Calculated properties

transition-state theory on optB88-vdW//r2SCAN+rVV10 (no better than guessing on published processes) gives the initial uptake of MoCl5 after the inhibitor butanal (100 Pa; a full layer wherever it stays) on bare Mo(110) versus methylated amorphous SiO2 (a model of SiOCH), with 2.8 Si-CH3 and 1.4 OH per nm² (precursor at 10 Pa) (remark: r2SCAN+rVV10 missed its lab check on sticking probabilities; first steps on ideal surfaces, not a film's selectivity; one patch of a glass that a learned potential made; the limits are for a further step that takes 1 s or no time; the slab may have a lower form; this approach missed its lab check on selectivity; uptake on Mo(110) is rough) a lower limit of log10 of the uptake rate on Mo(110) over that on SiOCH (250 °C) of -0.7, a lower limit of log10 of the uptake rate on Mo(110) over that on SiOCH (400 °C) of -3.5, a lower limit of log10 of the uptake rate on Mo(110) over that on SiOCH (550 °C) of -5.3, a upper limit of log10 of the uptake rate on Mo(110) over that on SiOCH (250 °C) of 2.3, a upper limit of log10 of the uptake rate on Mo(110) over that on SiOCH (400 °C) of 0.9 and a upper limit of log10 of the uptake rate on Mo(110) over that on SiOCH (550 °C) of 0.8.

HSE06-D3(BJ)//r2SCAN+rVV10 gives the etch step *AlF + *N + HF(g) + H2O(g) → *AlF-F + *N-H + H2O(g) (HF splitting its H-F bond over AlF and N, with H2O as the proton's relay) on AlN(0001), with three F for every four top Al atoms (at a site with one N that starts bonded to Al at 1.91, Al at 1.93, Al at 1.94 and Al at 1.95 Å, 1.00 nm² cell) (remark: not checked against measurements; a higher saddle may lie on the way; a lower path may exist; other bonds change too; the polar slab has an unscreened field; the product isn't quite the equation's; the saddle covers only a later part of the step; the saddle covers only part of the step) a reverse barrier (from the adsorbed products) of 1.80 eV.

DFT-HSE06 gives the Zr_i defect in monoclinic ZrO2 (charge +3, spin 1/2, about C1 symmetry, nucleus: Zr with 7 O at 2.03 to 2.38 Å and 1 Zr at 2.57 Å, part of the defect and with the most spin) (remark: hardly checked against measurements for such a metal; the orbital term is left out, and may be large; the isotropic part lacks core polarization) an axial ⁹¹Zr hyperfine coupling b (A∥ = a + 2b) of -18.8 MHz.

RPBE//rev-vdW-DF2 gives the dissociation of adsorbed BF2 into adsorbed BF and F on Rh(111) an activation barrier from the adsorbed reactant of 1.02 eV.

r2SCAN ΔSCF on r2SCAN+rVV10 geometries predicts that a surface Si atom (bonded to F and 2 Si, and to Cl of the adsorbate; 1.5 Å below the adsorbate-free surface's top heavy atom; one of 2 alike) beside reacted Cl2 (split into 2 × Cl (on Si)) on Si(100)-(2×1), with one F on each dimer atom (coverage 0.85 per nm²) (remark: other products may be lower) has a core-level Si 2p3/2 binding energy (from the vacuum level of the adsorbate-free surface, calibrated to one measured line) of 107.54 eV, a core-level Si 2p3/2 binding-energy shift (relative to the substrate's own line) of 2.00 eV, an initial-state part of the Si 2p3/2 shift (relative to the substrate's own line) of 1.29 eV and a final-state (screening) part of the Si 2p3/2 shift (relative to the substrate's own line) of 0.71 eV.

Experimentally, Ge (Fd-3m) has a defect level above the valence band of 0.47 eV (for Fe, double acceptor, second ionization level) and a defect level below the conduction band of 0.27 eV (for Fe, second acceptor level of double acceptor). r2SCAN with HSE06 band edges gives the Fe_Ge defect in diamond-cubic Ge (Fd-3m) (remark: an unsure finite-size correction; spin-orbit coupling matters here, and is left out; less sure for a partly filled d or f shell; a charge may not be stable; this method missed its lab check) a transition level above valence band (-1/-2) of 0.72 eV and a transition level below conduction band (-1/-2) of 0.04 eV.

LAK on r2SCAN geometries predicts that an In atom (with a share of the trapped electrons; neighbours O at 2.01, 2.17 and 2.22 Å; nearest metal In at 2.81 Å; 2.04 Å from the defect) at an O vacancy (charge 0; the missing O was bonded to 3 In and 1 Zn; nearest metals In at 1.5 Å, In at 2.0 Å, In at 2.4 Å, Zn at 2.5 Å and Zn at 3.1 Å) in amorphous InGaZnO4 (remark: such values missed their lab check, which had only other elements; a learned potential made the glass) has a quadrupole coupling C_Q of ¹¹⁵In of -401 MHz and a field-gradient asymmetry η of 0.28.

PBEsol on HSE06 geometries predicts that Cu on Hf's site in monoclinic HfO2 (P21/c) (charge -2, spin 1/2, about C1 symmetry) has a net spin on all the Cu atoms of 0.60 electrons, a net spin on all the Hf atoms of 0.02 electrons and a net spin on all the O atoms of 0.38 electrons.

LC-ωPBE-D3(BJ)/SMD//B3LYP-D4 with no outer waters gives the aqueous conversion of [Hf(C2H4NO2)(OH)3(H2O)2] (distorted pentagonal bipyramidal, singlet, ligand bound by 1 O on N and 1 carbonyl O, protonated at amide N) to [Hf(C2H4NO2)(OH)3(H2O)] (octahedral, singlet, ligand bound by 1 O on N and 1 carbonyl O, protonated at amide N) (balanced by liquid water; ligand, in any protonation state: acetohydroxamate) (remark: not checked against measurements) a standard Gibbs energy change at 25 °C of -27.2 kJ/mol.

scalar-relativistic PBE0 predicts that a free pair of neutral fluorine and tellurium atoms (lowest electronic state found, classical scattering by the repulsive part of the potential, by centre-of-mass energy) (remark: not checked against measurements) has a momentum-transfer cross section (at 100 eV) of 3.24 Å², a momentum-transfer cross section (at 300 eV) of 1.98 Å², a momentum-transfer cross section (at 1000 eV) of 0.966 Å² and a momentum-transfer cross section (at 3000 eV) of 0.450 Å².

a collision-limit estimate on CCSD(T)//PBE0-D3(BJ) predicts that the gas-phase reaction PCl2(OMe) → PCl2 + OMe (remark: not checked against measurements) has a log10 of an upper bound on the high-pressure rate constant in s⁻¹ (200 °C) of -21.5, a log10 of an upper bound on the high-pressure rate constant in s⁻¹ (300 °C) of -14.4 and a log10 of an upper bound on the high-pressure rate constant in s⁻¹ (400 °C) of -9.5.

HSE06 on r2SCAN geometries gives an In atom (bonded to 6 O at 2.10 to 2.50 Å) in a-InGaZnO (In:Ga:Zn = 2:1:1) (defect-free, quenched sample 7) (remark: such values missed their lab check, which had only other elements; a learned potential made the glass) a quadrupole coupling C_Q of ¹¹⁵In of 268 MHz.

harmonic transition-state theory on optB88-vdW//rev-vdW-DF2 predicts that the reaction Ni(iPr-amd)* → Ni* + iPr-amd* on Al/Ni-terminated NiAl(110) (iPr-amd: N,N'-diisopropylacetamidinate) (remark: the same calculation in rev-vdW-DF2 missed its lab check on barriers) has a log10 of the forward rate constant in s⁻¹ (200 °C) of 2.2, a log10 of the forward rate constant in s⁻¹ (300 °C) of 4.0, a log10 of the forward rate constant in s⁻¹ (400 °C) of 5.2 and a log10 of the backward rate constant in s⁻¹ (300 °C, per site at unit coverages) of 6.2.

RPBE//rev-vdW-DF2 predicts that the dissociation of adsorbed RuO3 into adsorbed RuO2 and O on Si-precovered Ru(0001) (15.7 Si atoms per nm²) (1.02 nm² cell) (remark: the surface itself rearranges; an adsorbed state may be short-lived; the barrier may be far too high, as the path may not begin at the reactant's lowest pose; the layer is metastable; only an estimate, as no saddle converged) has an activation barrier from the adsorbed reactant of 0.14 eV.

r2SCAN+rVV10 predicts that a stack of α-In2Se3-type Ga2Se3 (fourfold side down), α-In2Se3-type Ga2Se3 (fourfold side up) and α-In2Se3-type Ga2Se3 (fourfold side up) (bottom to top) in AbBcA BaCcB CbAaC stacking (sites lettered from the bottom, anions in capitals) (remark: not checked against measurements) has a lattice constant (fixed at the lone layer's) of 3.776 Å, a magnitude of the electrostatic potential step across a lone α-In2Se3-type Ga2Se3 layer on this lattice of 1.285 V, an interlayer binding energy (per interface) of 16.46 meV/Å², an electrostatic potential step (vacuum above minus below) of 1242.7 mV and an out-of-plane 2D polarization (positive upward) of 11.003 pC/m.

RPBE//rev-vdW-DF2 predicts that CH3CHC(O)CHCHCHCH on Ni(111) (remark: the same calculation in rev-vdW-DF2 missed its lab check; close to its periodic image, so may depend on the cell's size) has a formation energy (against CH4(g), H2O(g) and H2(g)) of 9.44 eV.

r2SCAN+rVV10 predicts that the reaction Si-O + HF → Si-F + H-O of one molecule with one Si-O bond in amorphous SiO_x network with stoichiometry x = 1.5 (represented by Si44O66) (at one 1.63 Å bond picked as typical, with the attacked Si bonded to 3 O and 1 Si, and the leaving O to 2 Si at an angle of 137° to the bond, in the product) (remark: the glass is a bond-switching model) has a Bader charge of the attacked Si of 2.25 e, a Bader charge of the leaving O of -1.48 e, a Bader charge of the molecule's F of -0.86 e and a Bader charge of the transferred H of 0.66 e.

r2SCAN+rVV10 predicts that wurtzite-structure BeO with 41.7% of its cation sites occupied by Zn (stress-free, one quasi-random Be28Zn20O48 cell, single domain) has a clamped-ion piezoelectric constant e33 of -0.61 C/m², an internal-strain part of the piezoelectric constant e33 of 1.47 C/m² and a clamped-ion elastic constant C33 of 424 GPa.

rev-vdW-DF2 predicts that SiFI adsorbed on Si-terminated ZrSi2(021) (axes c < a < b) has a shortest bond from adsorbate Si to surface Si of 2.39 Å, a shortest bond from adsorbate Si to surface Zr of 3.31 Å, a F-Si bond length within the adsorbate of 1.62 Å and a Si-I bond length within the adsorbate of 2.52 Å.

ωB97M-V//r2SCAN+rVV10 gives the etch step *Ti + *OH + HCl(g) + H2O(g) → *Ti-Cl + H2O(g) + H2O(g) (HCl turning OH into H2O, with H2O as the proton's relay) on hydroxylated anatase TiO2(001), with 4.7 terminal OH per nm² (1.28 nm² cell) (remark: not checked against measurements; a barrierless path may exist; a higher saddle may lie on the way; the saddle covers only a later part of the step; the saddle covers only part of the step) a reverse barrier (from the adsorbed products) of 0.71 eV.

scalar-relativistic Hartree-Fock gives a free pair of neutral aluminum and silicon atoms (lowest electronic state found, relative to the separate atoms) (remark: not checked against measurements) an interaction energy (1.5 Å apart) of 9.251 eV, an interaction energy (1.6 Å apart) of 6.045 eV, an interaction energy (1.8 Å apart) of 1.872 eV, an interaction energy (2 Å apart) of -0.397 eV and an interaction energy (2.2 Å apart) of -1.350 eV.

r2SCAN+rVV10 gives the etch step (*N)SiF3 + H2(g) → *NH + SiHF3(g) (H2 breaking the last Si-N back bond; once the site has reacted with 2 HF; the site also has a dative bond) on β-Si3N4(0001) surface with 6.0 NH2 groups and 6.0 NH groups per nm² (1.50 nm² cell) (remark: the reference surface relaxed to a lower form) a zero-point correction to the activation barrier (from the adsorbed state) of 0.11 eV, a zero-point correction to the transition-state energy (relative to the separated reactants) of 0.15 eV, a zero-point correction to the adsorption energy before reaction of 0.04 eV and a zero-point correction to the reaction energy (from the separated reactants to the separated products) of 0.22 eV.

ωB97M-V//ωB97X-D3(BJ) gives the gas-phase dissociative electron attachment e⁻ + SbH2(vinyl) → SbH(vinyl)⁻ + H (remark: not checked against measurements) a thermochemical threshold energy at 0 K of 1.43 eV.

HSE06 on r2SCAN geometries predicts that zinc-blende SiC (3C, F-43m) with 3.12% Ga substitution on the Si sublattice (1.5×10²¹ dopants/cm³) (periodic array of neutral dopants, at the undoped r2SCAN lattice, no spin-orbit coupling) (remark: not checked against measurements) has a Fermi level below the valence band edge (undoped host with as many holes in rigid bands) of 0.164 eV and a density of states at the Fermi level (undoped host with as many holes in rigid bands) of 1.3e+22 per eV per cm³.